Calculated properties

[r²SCAN] Sr6YRh(BO3)6 [R-3], neutral O vacancy, site 18f at 0.04 0.16 0.39, O-rich: unrelaxed formation energy E_f = 5.83 eV, ΔM_tot = 0.0 Bohr magnetons
[r²SCAN] Y5Ru2O12 [C2/m], neutral Y vacancy, site 4i at 0.31 0 0.67, Y-rich: unrelaxed formation energy E_f = 14.66 eV, ΔM_tot = 1 Bohr magnetons
[r2SCAN+rVV10] ordered In₀.₅Al₀.₅As [R3m], neutral indium vacancy defect, In-rich: unrelaxed formation energy E_f = 4.30 eV, ΔM_tot = 0.9 Bohr magnetons
[r2SCAN+rVV10] CuZrF₆·4H₂O [P2₁/c], neutral copper vacancy defect, Cu-rich: unrelaxed formation energy E_f = 5.64 eV, ΔM_tot = 1 Bohr magnetons
[r²SCAN] BeCdP₄Sn₂ [I4̄], neutral phosphorus vacancy defect, P-rich: unrelaxed formation energy E_f = 2.52 eV, ΔM_tot = 1 Bohr magnetons
[r²SCAN] Cu₂MgO₄ [I4₁/a], neutral copper vacancy defect, Cu-rich: unrelaxed formation energy E_f = 5.49 eV, ΔM_tot = 0.9 Bohr magnetons
[r²SCAN] CaCu₃O₁₂Rh₄ [Im3̄], neutral oxygen vacancy defect, O-rich (remark: Another defect let the crystal relax to a form that is 3 meV per atom lower, so the crystal may be unstable, though in a metal so small a gain may come from the sampling of k-points): unrelaxed formation energy E_f = 3.19 eV, ΔM_tot = -0.2 Bohr magnetons
[r²SCAN] L12 CrPt₃, neutral chromium vacancy defect, Cr-rich: unrelaxed formation energy E_f = 1.90 eV, ΔM_tot = 3.8 Bohr magnetons
[r²SCAN] CGeV₃ [Cmcm], neutral vanadium vacancy defect, Wyckoff position 8f (0, 0.37, 0.05), in the V-rich limit: unrelaxed formation energy E_f = 3.17 eV, ΔM_tot = 0.0 Bohr magnetons
[r²SCAN] LaPtIn [P-62m], neutral La vacancy, La-rich: unrelaxed formation energy E_f = 3.99 eV, ΔM_tot = 0.0 Bohr magnetons
[r²SCAN] barium hexaboride [Pm3̄m], neutral barium vacancy defect, Ba-rich: unrelaxed formation energy E_f = 6.27 eV, ΔM_tot = 0.0 Bohr magnetons
[r²SCAN] Co₉Si₄Y [I4/mcm], neutral yttrium vacancy defect, Y-rich: unrelaxed formation energy E_f = 5.47 eV, ΔM_tot = -2.2 Bohr magnetons
[r²SCAN] ordered TiGe₀.₅Si₀.₅ [P2₁/m], neutral silicon vacancy defect, Si-rich: unrelaxed formation energy E_f = 3.07 eV, ΔM_tot = 0.0 Bohr magnetons
[r²SCAN] ordered LiTa₀.₂₅Nb₀.₇₅O₃ [R3], neutral lithium vacancy defect, 3a position, fractional coordinates 0, 0, 0.25, lithium-rich environment: unrelaxed formation energy E_f = 5.94 eV
[r2SCAN+rVV10] Bi₃Ni [Pnma], neutral bismuth vacancy defect, 4c site (0.38, 0.25, 0.08), under Bi-rich conditions: unrelaxed formation energy E_f = 0.63 eV, ΔM_tot = 0.0 Bohr magnetons
[r²SCAN] As₂V₃ [P4/m], neutral vanadium vacancy defect, 2e site (0, 0.5, 0), under V-rich conditions: unrelaxed formation energy E_f = 1.18 eV, ΔM_tot = -2.6 Bohr magnetons